We ran rev-vdW-DF2 on an isolated Os adatom on clean Ta-terminated θ-TaN(0001) (remark: the same calculation in r2SCAN+rVV10 missed its lab check on metal adatoms) and found that its adsorption energy relative to the free atom (negative = bound) is -8.538 eV.

We ran rev-vdW-DF2 on a bilayer of PtSSe (S-Pt-Se from the bottom) on GaS sliding from AbbA BaC to AbbA CbA stacking (sites lettered from the bottom, anions in capitals, strained to a common lattice) (remark: not checked against measurements) and found that its lattice parameter is 3.614 Å, its electrostatic potential step change (top − bottom, in vacuum) is -123.0 mV and its 2D switchable OOP polarization (half the absolute change in dipole moment per area) is 0.545 pC/m.

We ran hybrid DFT (HSE06) on a V_N–2H complex near the interface of Si₃N₄ on the polar GaN faces (1.4 Å into the GaN from interface 1, the Ga face, (0001), of GaN against Si3N4) (remark: one site in one model; shallow levels aren't counted; the passivant doesn't stay bonded at the defect; its depth differs with its charge) and found that its q(EF = E_VBM), GaN is 3 e and its thermodynamically stable charge state at EF = E_CBM in GaN is 1 e.

When a La interstitial in cubic calcium difluoride (in the lowest form on its migration path) is calculated with DFT (PBEsol) (remark: not checked against measurements), the ΔV_rel (q = +3, EF = EV) is 40.7 Å^3 and the relaxation volume ΔV_rel of the +3 charge state, Fermi energy at the conduction band edge is 73.2 Å^3.

When interstitial hydrogen near the interface of hexagonal BN on single-layer MoS₂ (3.6 Å into the h-BN from interface 2, bonded to 1 N at charge +1, bonded to 2 B at charge -1, Fermi level at the VBM of monolayer MoS2, against H2 molecules) is calculated with r²SCAN+rVV10 (remark: one site in one model; includes a wider rearrangement of the stack; not converged with the cell's size; not checked against measurements), the defect formation energy E_f for q = -1 is 4.10 eV.

When aqueous-phase In–O bond scission by HF + H₃O⁺ in the In₂O₃ model cluster InF₂(H₂O)-OIn(OH)₂(H₂O) (3 further explicit waters, etchant at 1 mol/L, its parts already together, a path on which the metal first binds the new group) is calculated with ωB97M-V/SMD//B3LYP-D4 (remark: this method missed its lab check; the metal has fewer neighbors than in many solids, so may react far more easily than its film; the metal may hold too few waters; ωB97M-V's barriers on metals are below measured ones; forms with a further bridge, which can be much lower, were left out), the Gibbs free energy barrier at 25 °C (largest rise from the reactants or any preceding minimum) is 48.7 kJ/mol and the log10 of the per-bond transition state theory rate in s⁻¹ at 25 °C with 1 M preformed etchant complex is 4.3.

We ran ωB97M-V//r²SCAN+rVV10 on the reaction Ba* + 2 F* + 2 SiI4(g) → Ba vacancy + BaI2(g) + 2 SiFI3(g) at a top Ba atom (originally bonded to 7 F) on BaF₂ (111) surface (1.48 nm² cell) (remark: r2SCAN+rVV10 missed its lab check on which materials etch) and found that its overall reaction energy per atom removed is 4.26 eV.

When a polar Pca2_1 ZrO₂(111) slab between the (0001) faces of two ruthenium electrodes shorted together (6 cation planes thick, hcp Ru strained to fit the film, abrupt single-domain model, polarization counted from cubic fluorite, with 1 O removed for each outermost cation at its top interface, at the top electrode) is calculated with r²SCAN+rVV10 (remark: this method missed its lab check; includes any change in the interface's bonding), the electron barrier change ΔΦn upon polarization switching (away from the electrode minus toward it) is 0.22 eV and the screening length λ_eff is 0.030 Å.

We ran DFT (r2SCAN) on a Zn atom (bonded to 4 O; 3.74 Å from the defect) at an O vacancy (charge 0; the missing O was bonded to 1 Ga and 2 Zn; nearest metals Zn at 1.5 Å, Ga at 1.7 Å, Zn at 1.9 Å, Ga at 3.2 Å and In at 3.6 Å) in amorphous oxide with a metal composition of In:Ga:Zn = 1:4:1 (remark: not checked against measurements; a learned potential made the glass; includes a lasting rearrangement of the glass; with the core hole its sign may differ) and found that its initial-state zinc 1s core-electron binding energy minus its mean value in the film without defects is 0.10 eV and its change in the atom's initial-state Zn 1s binding energy on introducing the defect is -0.06 eV.

When a single Ru adatom at a close-packed step of V(110) is calculated with DFT (PBEsol) (remark: the same calculation in r2SCAN+rVV10 missed its lab check on metal adatoms), the ΔE_ads at the bottom of the step, from the free atom (negative for exothermic adsorption) is -8.330 eV.

We ran ωB97M-V//r²SCAN+rVV10 on the ligand transfer F* + Si(CH3)3(OCH3) → OCH3* + SiF(CH3)3, which hands OCH3 to a top Al atom (originally bonded to 3 O and 3 F) on fluorine-passivated α-Al₂O₃(0001) with 15.3 fluorine atoms per nm² (1.37 nm² cell) (remark: r2SCAN+rVV10 missed its lab check on barriers; a surface atom is also pulled from its site) and found that its activation barrier relative to the adsorbed state is 2.45 eV, its transition state energy with respect to the separated reactants is 2.00 eV and its ETS − E_products(ads) is 0.72 eV.

When a substitutional Zn impurity at the Ga site neighboring a substitutional Cd impurity at the Ga site in alpha-gallium mononitride (charge -1, spin 1/2, about C1 symmetry, nucleus: N with 3 Ga at 1.92 to 1.93 Å and 1 Zn at 2.02 Å, 3.07 Å from the atom with the most spin) is calculated with r²SCAN on HSE06 geometries, the net spin within the atom's Voronoi cell is 0.127 electrons.

We ran DD-r²SCAN on a native O interstitial neighboring a substitutional W impurity at the In site in indium gallium zinc oxide in No. 10 (with its cations ordered, on the In site with 6 O neighbours at a mean 2.19 Å, net spin 1 μB at charge +2 and 0 μB at charge +1, in a metastable form at charge +1) (remark: one charge is never the lowest (negative U); such values missed their lab check) and found that its spectral width of the emission at T = 0 K (e⁻ capture, initial q = +2) is 0.46 eV.

We ran r²SCAN ΔSCF on r²SCAN+rVV10 geometries on a surface O atom (bonded to Ti, and to Mg of the adsorbate; 0.3 Å below the adsorbate-free surface's top heavy atom) beside the adsorbed product of the step O-H* + MgCp2 → O-Mg(C5H5)* + CpH on OH-terminated anatase TiO₂(001) (4.7 terminal OH nm⁻²) (coverage 0.78 per nm²) (remark: its lab check passed, but had no case like this; the real surface's full reconstruction is left out; the product may have lower forms) and found that its EB(O 1s) (adsorbate-free surface E_vac = 0, calibrated to one experimental line) is 535.10 eV, its O 1s binding energy shift relative to the substrate peak is -0.55 eV, its initial-state O 1s chemical shift referenced to the substrate signal is -1.01 eV and its final-state component of the O 1s CLS (referenced to the substrate line) is 0.46 eV.

When a perfect crystal of fluorite NiSi2 (pulled normal to (111) at 0 K with the lateral lattice held and no shear, in its smallest cell, which allows no slip) is calculated with DFT (r2SCAN) (remark: not checked against measurements), the maximum normal stress in a first-principles tensile test is 29.1 GPa.

When an O atom (bonded to Mo; accepting an H bond from O) of intact adsorbed MoOCl4 on OH-terminated m-ZrO₂(1̄11) (4.5 bridging OH nm⁻²) (coverage 0.75 per nm²) is calculated with HSE06 ΔSCF on r²SCAN+rVV10 geometries (remark: not checked against measurements; a bond of the surface opens), the O 1s XPS chemical shift referenced to the O atom bonded to Mo in the free MoOCl₄ molecule is -2.84 eV.

When an O atom (neighbours Ga at 1.86 Å (which has 4 O), Ga at 1.91 Å (4 O), Ga at 2.06 Å (5 O); 1.6 Å from the defect) at an O vacancy (charge +2; the missing O was bonded to 2 Ga and 1 Zn; nearest metals Ga at 2.0 Å, Ga at 2.1 Å, Zn at 2.5 Å, Ga at 3.6 Å and Zn at 3.7 Å) in gallium zinc oxide (amorphous, 5 Ga per 1 Zn) is calculated with r²SCAN with half a core hole (remark: such values missed their lab check; a learned potential made the glass), the ΔE_onset (O K-edge XAS, relative to the same atom without the defect) is 0.42 eV and the O K-edge NEXAFS centroid shift referenced to the same atom without the defect is -0.36 eV.

When a Zn atom (bonded to 5 O at 1.87 to 2.40 Å) in amorphous Ga-Zn oxide (Ga:Zn = 2:1) (defect-free, quenched sample 3) is calculated with r²SCAN with semicore states (remark: such values missed their lab check; a learned potential made the glass), the C_Q(⁶⁷Zn) is -28.4 MHz.

We ran DFT (r2SCAN) on Ti at the position of one Al atom in amorphous Al₂O₃ between Ru(0001) electrodes (2.3 Å from the electrode's outer plane at interface 1, at a site bonded to 3 O + 2 Ru, 10.5×10¹³ per cm²) (remark: one site in one model; not checked against measurements) and found that its formation energy at the electrode's Fermi level (against hcp Ti and fcc Al) is 0.12 eV.

We ran HSE06 on r²SCAN geometries on an O atom (bonded to 2 Ga and 1 Zn; 2.77 Å from the defect) at interstitial H (charge -1; as a hydroxyl; nearest metals Zn at 2.4 Å, Zn at 2.4 Å, Ga at 2.6 Å, In at 2.7 Å and Ga at 3.0 Å) in amorphous In-Ga-Zn oxide (In:Ga:Zn = 1:3:6) (remark: such values missed their lab check; a learned potential made the glass; metals trap two of the electrons, and in HSE06 such forms are almost never as stable as charge +1; includes a lasting rearrangement of the glass) and found that its ¹⁷O quadrupole coupling C_Q (eQV_zz/h) is 5.58 MHz.

We ran hybrid DFT (HSE06) on an O vacancy near the interface of amorphous La2O3 on amorphous SiO2 (3.1 Å into the amorphous La2O3 from interface 1, at a site bonded to 4 La) (remark: one site in one model; not converged with the cell's size; a charge may be bound only by the small cell; this method missed its lab check) and found that its effective correlation energy U for defect charge q = -1 is 0.39 eV.

We ran ωB97M-V//ωB97X-D3(BJ) on the gas-phase dissociation Ni(vtms)(CO)3⁻ (rearranged) → Ni(CO)3⁻ + SiMe3(vinyl) (vtms: vinyltrimethylsilane) (remark: not checked against measurements; the double hybrid and the other functionals disagree) and found that its dissociation energy (T = 0 K) is -0.04 eV.

When the etch step (*Ge)GeCl3 + Cl2(g) → *GeCl + GeCl4(g) (Cl2 breaking the last Ge-Ge back bond; once the site has reacted with 2 HCl) on Ge(111) surface with each topmost Ge atom bonded to one H atom (1.25 nm² cell) is calculated with r²SCAN+rVV10 (remark: not checked against measurements; may include the relief of strain in an etched pit), the reaction energy from separated reactants to separated products is -2.44 eV.

When a Ga atom (with a share of the trapped electrons; neighbours O at 1.86, 1.92 and 1.96 Å; nearest metal Zn at 2.44 Å; 3.38 Å from the defect) at interstitial H (charge -1; as a hydroxyl; nearest metals Zn at 2.2 Å, Zn at 2.3 Å, Ga at 2.4 Å, Ga at 2.5 Å and Zn at 2.6 Å) in gallium zinc oxide (amorphous, 1 Ga per 1 Zn) is calculated with DFT (r2SCAN) (remark: not checked against measurements; a learned potential made the glass; metals trap two of the electrons; includes a lasting rearrangement of the glass; without the cell's charged background, about 0.2 eV higher per unit of positive charge; with the core hole its sign may differ), the initial-state gallium 1s core-electron binding energy minus its mean value in the film without defects is -0.09 eV and the change in the atom's initial-state Ga 1s binding energy on introducing the defect is 0.07 eV.

When interstitial O near the interface of amorphous Al2O3 on bixbyite In2O3(001) (2.7 Å into the amorphous Al2O3 from interface 2, bonded to 1 Al + 1 In + 1 O at charge +2, bonded to 2 Al + 2 In at charge -2) is calculated with hybrid DFT (HSE06) (remark: one site in one model; its depth differs with its charge), the M_tot (spin) for charge state +2 is 0.00 μ_B, the d_min of the O atom (bond to O, q = +2) is 1.451 Å and the intrinsic atomic orbital (IAO) partial charge of O in charge state +2 is -0.43 e.

We ran hybrid DFT (HSE06) on a substitutional Zn impurity at the Y site in cubic yttrium sesquioxide (charge +2, spin 3/2, on the Y site with 6 O at a mean 2.28 Å, about C3 symmetry, nucleus: O with 4 Y at 2.24 to 2.35 Å, 2.73 Å from the atom with the most spin, mean of 3 alike) (remark: a lower, rearranged state exists; the ground state is unsure) and found that its l = 1 component of the spin population in the atom's PAW sphere is 0.071 electrons.

We ran harmonic transition-state theory on rev-vdW-DF2 on the reaction CO* → C* + O* on Ru/Si-terminated CsCl-type RuSi(110) precovered with 14.4 Si per nm² (0.97 nm² cell) (remark: this method missed its lab check on clean surfaces' barriers; the surface itself rearranges) and found that its log10(k_rev/s⁻¹) at 300 °C, per site at unit coverages is -14.4 and its log₁₀ of the surface reaction probability per collision from the gas phase at 300 °C is -8.9.

When a Ge dangling bond (backed by three Ge) with added F near the interface of GeO2 on Ge(001) (model 2) (0.0 Å into the Ge from interface 2) is calculated with hybrid DFT (HSE06) (remark: one site in one model; the site was built around H, so may be tight; a lower structure may be missing; not checked against measurements), the binding energy Eb (> 0 if bound) with respect to the F interstitial 8.8 Å deep in Ge, for EF at the Ge VBM is 1.84 eV, the BE vs. interstitial F at depth 8.8 Å in Ge (EF at Ge midgap, positive = bound) is 1.41 eV and the binding energy with respect to the fluorine interstitial 8.8 Å deep in the germanium (positive when bound) for a Fermi level at the germanium conduction band edge is 0.74 eV.

When the gas-phase dissociation LaCl2(OSiMe3)⁺ → LaCl2 + OSiMe3⁺ (rearranged) is calculated with ωB97M-V//ωB97X-D3(BJ) (remark: not checked against measurements), the dissociation energy (T = 0 K) is 2.79 eV.

When a vacancy on the Ga site near the interface of Al₂O₃ and As-terminated In₀.₅Ga₀.₅As (001) (5.4 Å into the In0.5Ga0.5As from interface 2, the lower As-terminated (001) face of In0.5Ga0.5As against Al2O3, at a site bonded to 4 As) is calculated with HISS (remark: one site in one model; the defect moves or rebonds away from this site; includes a wider rearrangement of the stack; not converged with the cell's size; the same calculation in HSE06 missed its lab check), the +1/-1 trap level above the In₀.₅Ga₀.₅As valence band edge is 0.58 eV.

When an ordered alloy with Pt substituting for 1 of 16 Ru atoms in elemental ruthenium in No. 194 (neutral Ru15Pt cell of symmetry P-6m2, in tension along [0001], other stresses relaxed) is calculated with DFT (r2SCAN), the ε_trans (⊥ load, ⊥ [21̄1̄0]) at ε_axial = +1% is -0.2 %, the ε_trans (⊥ load, ⊥ [21̄1̄0]) at ε_axial = +2.5% is -0.5 %, the ε_trans (⊥ load, ⊥ [21̄1̄0]) at ε_axial = +5% is -1.0 %, the ε_trans (⊥ load, ⊥ [21̄1̄0]) at ε_axial = +7.5% is -1.4 %, the ε_trans (⊥ load, ⊥ [21̄1̄0]) at ε_axial = +8.8% is -1.6 % and the ε_trans (⊥ load, ⊥ [21̄1̄0]) at ε_axial = +10% is -1.8 %.

We ran DD-r²SCAN on a vacancy on the O sublattice neighboring a substitutional Ba impurity at the Hf site in monoclinic hafnium(IV) oxide in No. 14 (on the O site with 3 Hf neighbours at a mean 2.08 Å, net spin 1 μB at charge +1 and 0 μB at charge 0) (remark: one charge is never the lowest (negative U); such values missed their lab check) and found that its ħω_eff, charge state q = +1, along the +1/0 configuration coordinate is 30 meV, its Franck–Condon relaxation energy in charge state 0 after a vertical transition from charge state +1 is 1.42 eV, its electron–phonon coupling strength (Huang–Rhys factor) in charge state 0, from the geometry of charge state +1 is 38, its ħω_eff, charge state q = 0, along the +1/0 configuration coordinate is 33 meV and its spectral width of the emission at T = 0 K (e⁻ capture, initial q = +1) is 0.58 eV.